Compound & Symmetry & Case & experimental value & Method & Remark & Theoretical widest gap near the Fermi level [eV] & Theoretical gap between filled and empty levels [eV] \\
\hline
HfTiO4 & Pmn21 & neutral Hf vacancy, 24-atom cell & HfTiO4 (orthorhombic, Pbcn): optical gap = 3.42 eV (nanostructure, nanocrystalline sputtered film, allowed indirect transition, optical transmission) & vdW-DF2 & doubtful: the cell isn't fully relaxed & 2.313 & 0.394 \\